First-principles data

Compound; Symmetry; Functional; Result
V3Mn2O8; C2/m, #12; r2SCAN+U; "occupation n_3d per Mn atom 5.1; occupied Mn 3d band centre relative to the VBM -2.76 eV; occupation n_3d per V atom 2.9; occupied V 3d band centre relative to the VBM -3.69 eV; occupation n_2p per O atom 5.0; occupied O 2p band centre relative to the VBM -4.13 eV"
C19H14N4OS; P-1, #2; r2SCAN+rVV10; "occupation n_2p per N atom 3.3; occupied N 2p band centre relative to the VBM -4.34 eV; occupation n_3p per S atom 3.8; occupied S 3p band centre relative to the VBM -2.61 eV"
Au2IrCoLa5; Cmc21, #36; DFT (r2SCAN); "occupation n_5d per Ir atom 7.9; mean energy of the filled iridium 5d states measured from the Fermi level -2.82 eV; occupation n_5d per Au atom 9.6; mean energy of the filled gold 5d states measured from the Fermi level -4.96 eV"
ZnC; P63/mmc; r2SCAN+rVV10; "occupation n_3d per Zn atom 10; mean energy of the filled zinc 3d states measured from the Fermi level -7.62 eV; occupation n_2p per C atom 2.9; mean energy of the filled carbon 2p states measured from the Fermi level -7.50 eV"